DFT results

According to WC, Sb substituting for Mg in MgZnSi2O6 (R3) (1 in 4) has a cell spin magnetic moment of 1 μ_B and a max. atomic spin moment ms of 0.336 μ_B. According to HSE06, a lead-on-scandium substitution (PbSc) in ScGaZnO4 (#160) (site fraction 1/4) (remark: doubtful) has a cell spin magnetic moment of 0.500 μ_B and a max. atomic spin moment ms of 0.120 μ_B. At the BLYP level, a neutral potassium monovacancy (VK) in α-potassium bifluoride (supercell size: 32 atoms) shows a cell spin magnetic moment of 1 μ_B and a max. atomic spin moment ms of 0.084 μ_B. According to PBEsol, a niobium-on-titanium substitution (NbTi) (site 1 of 2) in HfZrTi2Se8 (#25) (site fraction 1/4) (remark: doubtful) has a cell spin magnetic moment of 0.185 μ_B and a max. atomic spin moment ms of 0.083 μ_B. At the RPBE level, a carbon-on-nitrogen substitution (CN) (site 2 of 2) in β-silicon nitride (6.25% C-doped) shows a cell spin magnetic moment of 1 μ_B and a max. atomic spin moment ms of 0.377 μ_B. According to PBE, a neutral cadmium monovacancy (VCd) (next to 3 S and 1 Se) in Cd4SSe2Te (#156) (supercell size: 32 atoms) (remark: doubtful) has a cell spin magnetic moment of 0.274 μ_B and a max. atomic spin moment ms of 0.108 μ_B. According to LDA, a neutral molybdenum monovacancy (VMo) (site 2 of 3) in WMo3S6Se2 (#156) (supercell size: 36 atoms) has a cell spin magnetic moment of 0.002 μ_B and a max. atomic spin moment ms of 0.001 μ_B. At the revPBE+D3(BJ) level, a neutral silicon monovacancy (VSi) in stishovite (silica) (#136) (supercell size: 24 atoms) (remark: doubtful: the moment doesn't fit the electron count, so bands are partly filled on this k-mesh) shows a cell spin magnetic moment of 3.458 μ_B and a max. atomic spin moment ms of 0.509 μ_B. At the LDA level, Sb substituting for Zn (site 1 of 4) in CdZn4SSe4 (Cm) (1 in 12) shows a cell spin magnetic moment of 0.999 μ_B and a max. atomic spin moment ms of 0.457 μ_B. According to PBE, Ti substituting for Lu in LuScB2O6 (R-3) (1 in 4) has a cell spin magnetic moment of 0.999 μ_B and a max. atomic spin moment ms of 0.886 μ_B. According to PBEsol, a nitrogen-on-oxygen substitution (NO) (2-fold site) in titanium dioxide (#62) (12.5% N-doped) has a cell spin magnetic moment of 1 μ_B. At the PBE level, a nitrogen-on-oxygen substitution (NO) (4-fold site) in yttrium niobate (#13) (site fraction 1/16) shows a cell spin magnetic moment of 1 μ_B and a max. atomic spin moment ms of 0.415 μ_B. At the r2SCAN level, Cd substituting for Al in InGa2AlO6 (R3) (1 in 4) shows a cell spin magnetic moment of 0.999 μ_B and a max. atomic spin moment ms of 0.128 μ_B. According to WC, a neutral scandium monovacancy (VSc) in ordered Sc0.5Ga0.5N (#166) (supercell size: 28 atoms) (remark: doubtful) has a cell spin magnetic moment of 0.122 μ_B and a max. atomic spin moment ms of 0.007 μ_B. At the r2SCAN+rVV10 level, an arsenic-on-selenium substitution (AsSe) (site 4 of 7) in ordered GaSe0.875S0.125 (#156) (14.3% As-doped) (remark: doubtful) shows a cell spin magnetic moment of 0.102 μ_B and a max. atomic spin moment ms of 0.024 μ_B. At the PBEsol level, a tellurium-on-iodine substitution (TeI) in Cs2FI (#127) (site fraction 1/8) shows a cell spin magnetic moment of 1 μ_B and a max. atomic spin moment ms of 0.614 μ_B. At the PBE level, neutral interstitial hydrogen (H_i) in M'-type yttrium tantalate (supercell size: 24 atoms) shows a cell spin magnetic moment of 1 μ_B. At the PBEsol level, an antimony-on-sulfur substitution (SbS) (site 4 of 4) in 8H-zinc sulfide (#186) (site fraction 1/24) (remark: doubtful: the moment doesn't fit the electron count, so bands are partly filled on this k-mesh) shows a cell spin magnetic moment of 0.751 μ_B and a max. atomic spin moment ms of 0.168 μ_B. At the LDA level, a neutral tin monovacancy (VSn) in ordered Sn0.5Si0.5O2 (#65) (supercell size: 24 atoms) (remark: doubtful: the moment doesn't fit the electron count, so bands are partly filled on this k-mesh) shows a cell spin magnetic moment of 0.903 μ_B and a max. atomic spin moment ms of 0.117 μ_B. According to SCAN, neutral interstitial copper (Cu_i) in Ge2Si5 (#44) (supercell size: 28 atoms) (remark: doubtful) has a cell spin magnetic moment of 0.104 μ_B and a max. atomic spin moment ms of 0.017 μ_B. At the PBE+U+D3 level, a neutral Cu interstitial in Rb3NaMg4F12 (Im-3m) (40-atom cell) shows a cell spin magnetic moment of 1 μ_B and a max. atomic spin moment ms of 0.421 μ_B. According to PBE, a neutral hafnium monovacancy (VHf) in hafnium germanate (#65) (supercell size: 48 atoms) (remark: doubtful) has a cell spin magnetic moment of 3.903 μ_B. At the PBEsol level, a cadmium-on-aluminum substitution (CdAl) (site 2 of 2) in ordered Ga0.5Al0.5P (#160) (site fraction 1/8) (remark: doubtful) shows a cell spin magnetic moment of 0.482 μ_B and a max. atomic spin moment ms of 0.052 μ_B. According to PW91, a neutral silicon monovacancy (VSi) in hafnium silicate (#141) (supercell size: 36 atoms) has a cell spin magnetic moment of 4 μ_B and a max. atomic spin moment ms of 0.803 μ_B. According to PBEsol, Mg substituting for Na (site 3 of 4) in Na4FeO4 (P-1) (6.25% Mg) has a cell spin magnetic moment of 17 μ_B and a max. atomic spin moment ms of 3.755 μ_B. At the LDA level, Bi substituting for S (site 2 of 2) in BaSrS2O6 (Pm) (25% Bi) (remark: doubtful) shows a cell spin magnetic moment of 0.333 μ_B and a max. atomic spin moment ms of 0.050 μ_B. At the PBEsol level, an oxygen-on-hydrogen substitution (OH) (site 3 of 3) in Li2BaSrH6 (#123) (8.33% O-doped) (remark: doubtful) shows a cell spin magnetic moment of 0.466 μ_B and a max. atomic spin moment ms of 0.129 μ_B. At the PW91 level, the neutral nitrogen self-interstitial (N_i) in ordered Sc0.6In0.4N (#12) (supercell size: 30 atoms) shows a cell spin magnetic moment of 1 μ_B and a max. atomic spin moment ms of 0.306 μ_B. According to r2SCAN, N substituting for O (3-fold site) in BaCaTi2O6 (Amm2) (1 in 18) has a cell spin magnetic moment of 1 μ_B and a max. atomic spin moment ms of 0.507 μ_B. At the PBE level, a carbon-on-nitrogen substitution (CN) (site 4 of 4) in MgZnSi2N4 (#7) (site fraction 1/16) shows a cell spin magnetic moment of 1 μ_B and a max. atomic spin moment ms of 0.491 μ_B. At the PBE+D3(BJ) level, neutral interstitial lithium (Li_i) in ordered AlTe0.5Se0.5 (#160) (supercell size: 28 atoms) (remark: doubtful: the moment doesn't fit the electron count, so bands are partly filled on this k-mesh) shows a cell spin magnetic moment of 0.778 μ_B and a max. atomic spin moment ms of 0.013 μ_B. At the PBE level, a sulfur-on-chlorine substitution (SCl) in cubic antiperovskite Na3OCl (site fraction 1/8) shows a cell spin magnetic moment of 1 μ_B and a max. atomic spin moment ms of 0.237 μ_B.